Compound	Theory	Remark	Thermochemical threshold energy at 0 K [eV]
the gas-phase dissociative ionization e⁻ + TeEtCl → TeCl⁺ + C2H5 + 2 e⁻	B2GP-PLYP-D3(BJ)//ωB97X-D3(BJ)	not checked against measurements	10.96